Crystal & Case & Method & Remark & Quadrupolar coupling constant of ⁹¹Zr [MHz] \\
\hline
baddeleyite (zirconium(IV) oxide) & vacancy on the O sublattice (V$_{O}$), charge -1, spin 1/2, on the O site with 4 Zr at a mean 2.21 Å, about C1 symmetry, nucleus: Zr with 6 O at 2.07 to 2.26 Å, 3.43 Å from the atom with the most spin & PBEsol on HSE06 geometries & not checked against measurements & -34.4 \\